crystal, method, result
ZrNi deposited on Ge(111), r2SCAN, interfacial energy per unit area (γ_int) -0.38 J m-2
InSe monolayer in contact with TaSe₂, r²SCAN+rVV10, ideal work of separation (unrelaxed) 0.245 J m-2; interface distance d 3.414 Å; WF of the contact 5.618 eV; shift of the vacuum level caused by the 2D overlayer -0.153 eV